1. FeGaTi$_2$ (space group F-43m), in the Mn$_2$FeGa lattice: PET-OMat-S (machine-learned potential) shear modulus (Hill average) 77.89 GPa, Young's modulus (Hill average) 214.1 GPa, elastic constant C11 334.5 GPa, elastic constant C12 257.6 GPa, elastic constant C44 124.6 GPa, Poisson's ratio (Hill average) 0.374
2. ordered Sn$_{0.75}$Si$_{0.25}$O$_2$ (space group C222): r2SCAN meta-GGA shear modulus (Hill average) 67.52 GPa, Young's modulus (Hill average) 180.3 GPa, Poisson's ratio (Hill average) 0.335, longitudinal speed of sound in a polycrystal 6.846 km/s, transverse speed of sound in a polycrystal 3.411 km/s
3. GaSSeTl (space group P3m1): DFT-LDA shear modulus (Hill average) 18.92 GPa, Young's modulus (Hill average) 47.92 GPa, elastic constant C11 79.49 GPa, elastic constant C12 22.00 GPa, elastic constant C13 22.16 GPa, elastic constant C33 36.80 GPa
4. Au$_2$MgS$_2$Se$_2$Si (space group C2): PET-MAD-S 1.6 (machine-learned potential) shear modulus (Hill average) 11.90 GPa, Young's modulus (Hill average) 30.74 GPa, Poisson's ratio (Hill average) 0.291, longitudinal speed of sound in a polycrystal 2.624 km/s, transverse speed of sound in a polycrystal 1.424 km/s, elastic Debye temperature 164.8 K
5. WSn3S4Se4 (space group R3m): SevenNet-l3i5 (machine-learned potential) shear modulus (Hill average) 14.74 GPa, Young's modulus (Hill average) 38.04 GPa, elastic constant C11 47.29 GPa, elastic constant C12 19.83 GPa, elastic constant C13 19.17 GPa, elastic constant C33 63.85 GPa
6. Mo2WGe2 (space group P4/mbm), on the lattice of Ti2WGe2: PET-OMat-S (machine-learned potential) shear modulus (Hill average) 47.68 GPa, Young's modulus (Hill average) 131.4 GPa, elastic constant C11 261.1 GPa, elastic constant C12 170.3 GPa, elastic constant C13 172.0 GPa, elastic constant C33 167.8 GPa
7. SrPb2SnTe3S (space group Pm): PET-MAD-S 1.6 (machine-learned potential) shear modulus (Hill average) 17.75 GPa, Young's modulus (Hill average) 45.20 GPa, Poisson's ratio (Hill average) 0.273, longitudinal speed of sound in a polycrystal 2.985 km/s, transverse speed of sound in a polycrystal 1.667 km/s, elastic Debye temperature 171.1 K
8. RuRhCo2Al4 (space group I4/mmm): SevenNet-l3i5 (machine-learned potential) shear modulus (Hill average) 81.78 GPa, Young's modulus (Hill average) 216.1 GPa, elastic constant C11 318.5 GPa, elastic constant C12 133.4 GPa, elastic constant C13 157.7 GPa, elastic constant C33 282.2 GPa
9. CdCu$_4$S$_5$ (space group I-4): MACE-MPA-0 (machine-learned potential) shear modulus (Hill average) 20.11 GPa, Young's modulus (Hill average) 55.08 GPa, elastic constant C11 90.52 GPa, elastic constant C12 54.96 GPa, elastic constant C13 64.35 GPa, elastic constant C33 85.94 GPa
10. Co$_2$Ni$_2$PdPt$_5$ (space group P2/m): SevenNet-0 (machine-learned potential) shear modulus (Hill average) 67.25 GPa, Young's modulus (Hill average) 182.6 GPa, Poisson's ratio (Hill average) 0.358, longitudinal speed of sound in a polycrystal 4.393 km/s, transverse speed of sound in a polycrystal 2.067 km/s, elastic Debye temperature 288.1 K
11. Al$_2$As$_3$In$_4$P$_3$ (space group P3m1), in the In$_4$Ga$_2$P$_3$As$_3$ lattice: PET-OMAD-S (machine-learned potential) shear modulus (Hill average) 29.55 GPa, Young's modulus (Hill average) 76.72 GPa, elastic constant C11 109.0 GPa, elastic constant C12 44.13 GPa, elastic constant C13 36.11 GPa, elastic constant C33 119.3 GPa
12. Hg$_5$MgS$_3$Te$_3$ (space group P3m1): r2SCAN meta-GGA shear modulus (Hill average) 12.02 GPa, Young's modulus (Hill average) 33.18 GPa, elastic constant C11 62.44 GPa, elastic constant C12 39.92 GPa, elastic constant C13 32.75 GPa, elastic constant C33 80.66 GPa